AlCo [P2/m, no. 10] by DFT-PBE => minimum distance from Co to any other atom 2.435 Å